optB88-vdW on rev-vdW-DF2 geometries run on adsorbate-free Co(0001) surface, ordered monolayer of the phosphonic acid C11H25O4P (R-PO(OH)2 → RPO3H* + ½ H2, R = 11-hydroxyundecyl), 3.17 × 10¹⁴ molecules/cm², 1 per cell (remark: this kind of calculation missed its lab check; such changes were mostly too negative; noisy by about 0.05 eV) finished: coating-induced work function change = -0.51 eV
r²SCAN-D4//ωB97X-D3(BJ) run on gas-phase ion-pair formation e⁻ + Bi(NMe2)2 → Bi(NMe2)⁺ + NMe2⁻ + e⁻ (remark: not checked against measurements) finished: thermochemical threshold at 0 K = 7.71 eV
HSE06-D3(BJ)//r²SCAN+rVV10 with a CCSD(T) cluster correction run on (101)-oriented α-cristobalite SiO2 with 4.9 single surface silanol groups per square nanometer, etch step (*O)3SiH + HF(g) → (*O)3SiF + H2(g) (HF replacing H), lateral cell size: 1.63 nm² (remark: r2SCAN+rVV10 missed its lab check on barriers) finished: energy barrier from the adsorbed reactants to the transition state = 2.05 eV, ΔETS vs. isolated reactants = 1.42 eV, activation energy of the reverse reaction starting from the adsorbed products = 2.91 eV
r²SCAN+rVV10 run on amorphous Si2N2O functionalized with NH2 at 1.7/nm², OH at 3.4/nm² and NH at 3.4/nm², reaction O-H* + HfCp(NMe2)3 → O-Hf(C5H5)(NMe2)2* + HNMe2 (HfCp(NMe2)3 = (cyclopentadienyl)tris(dimethylamido)hafnium), 1.18 nm² periodic slab model (remark: its edge-sharing tetrahedra may be unusually reactive; one patch of a glass that a learned potential made; the slab has a lower form) finished: length of the new Hf-O bond in the product = 1.99 Å
ωB97M-V with measured sublimation enthalpies and rev-vdW-DF2's formation energy of the solid run on reaction Co(acac)3(g) + Al(CH3)3(g) → CoAl(s) + 4 CH3CCH(g) + 6 CO(g) + 7 H2(g), acac: acetylacetonate (remark: this method missed its lab check) finished: enthalpy of reaction at 298 K = 12.71 eV
DFT-r2SCAN run on GaSb (gallium antimonide) (F-43m, No. 216), vacancy Frank partial, partial with b = 1/3⟨111⟩ bounding a (111) stacking fault, ξ ∥ ⟨110⟩, lowest-energy core of those found, dipole supercell with cores 18 Å apart (remark: not checked against measurements) finished: θ_min at the Sb core = 73 deg, largest bond angle in the Sb core = 149 deg, minimum Voronoi atomic volume deviation from the bulk value in the Sb dislocation core = -5.6 %, upper limit of the per-atom Voronoi volume change with respect to the perfect crystal, Sb core = 16.4 %
DFT-r2SCAN run on a-InZnO (In:Zn = 2:1), In atom (bonded to 6 O; to 5 O without the defect; 3.88 Å from the defect) at an O vacancy (charge +2; the missing O was bonded to 3 In and 1 Zn; nearest metals In at 2.1 Å, In at 2.2 Å, Zn at 2.3 Å, In at 2.7 Å and Zn at 3.2 Å) (remark: such values missed their lab check, which had only other elements; a learned potential made the glass; includes a lasting rearrangement of the glass; the sign means little, as η is near 1) finished: nuclear quadrupole interaction constant C_Q(¹¹⁵In) = -123 MHz, η (EFG) = 0.94
HSE06 (partly with r²SCAN force constants) + T-matrix and Boltzmann transport run on zinc-blende gallium arsenide (F-43m, No. 216), Li in an interstitial position, charge state +1, free-carrier scattering neglected, defect concentration 1 × 10²⁰ cm⁻³ (remark: the same calculation in r2SCAN missed its lab check on dopants that give free carriers; the defect's scattering is probably a little low) finished: lattice thermal conductivity κL at 300 K with the defect modeled as a massless force-constant perturbation = 38.8 W/(m·K)
r²SCAN+rVV10 run on Gd_Zr at the 180° domain wall on (010) in polar orthorhombic ZrO2 (space group Pca2_1), tetragonal mode in antiphase across the wall, in-register polar layers (Pbca-like), -1 charge state, defect position (0, 0, 0) in nonpolar parent cell units, one defect every 54 Å² of wall finished: shortest Gd bond length at the most stable site at the domain wall = 2.19 Å, net Bader charge of Gd at its preferred position at the wall = 2.20 e, shortest Gd bond length in the preferred domain = 2.19 Å, QB(Gd), lower-energy domain = 2.20 e
transition-state theory on optB88-vdW//r²SCAN+rVV10 run on Cu2O(100) surface bearing 5.6 bridging OH groups per nm², representing the native oxide of copper, reaction O-H* + Hf(NMe2)4 → O-Hf(NMe2)3* + HNMe2 (Hf(NMe2)4 = tetrakis(dimethylamido)hafnium) at a full inhibitor layer of butylphosphonic acid (bound by BuPO3H2 + OH* → PC4H10O3* + H2O; 5.6 per nm²), less one molecule per cell,, 10 Pa gas pressure, 1.43 nm² cell (remark: not checked against measurements; a surface atom is drawn up, over an unknown barrier; from a constrained structure, not a true saddle; the reference layer relaxed to a lower form; with estimated vibrations) finished: base-10 logarithm of the unimolecular rate constant from the adsorbed state in s⁻¹ at 250 °C = -62.0
ωB97M-V//ωB97X-D3(BJ) run on AsO + OH dissociation channel of the isolated AsO(OH) molecule (remark: not checked against measurements) finished: D_0 = 3.94 eV
unimolecular rate theory on CCSD(T)//PBE0-D3(BJ) run on gaseous Pt(MeCp)(CH3)3, 10 Pa in N2 diluent (100 Pa) (remark: the same calculation in ωB97M-V missed its lab check on main-group rates; faster routes may be missing) finished: log10 of an upper bound on the summed rates of all one-step unimolecular decomposition channels in s⁻¹ at 100 °C = -12.7, log10 of an upper bound on the summed rates of all one-step unimolecular decomposition channels in s⁻¹ at 200 °C = -6.0, log10 of an upper bound on the summed rates of all one-step unimolecular decomposition channels in s⁻¹ at 300 °C = -1.7, log10 of an upper bound on the summed rates of all one-step unimolecular decomposition channels in s⁻¹ at 400 °C = 1.4, lower bound on decomposition temperature T_dec, defined by a total one-step unimolecular rate of 0.01 s⁻¹ = 290 °C